First-principles data

| Formula | Case | Functional | Remark | log10 of the stability constant at 25 °C | ΔrG⦵(25 °C) [kJ mol⁻¹] |
|---|---|---|---|---|---|
| reaction of [Pb(HO2)(H2O)5]⁺ with HO2⁻ in water yielding dissolved [Pb(HO2)(H2O2)(OH)(H2O)] plus 3 H2O | ligand, in any protonation state: peroxide | ωB97M-V/SMD//B3LYP-D4 with 12 explicit outer waters | this method missed its lab check; the method's mean absolute error on like measurements is 1.8 log units | 1.3 | -7.3 |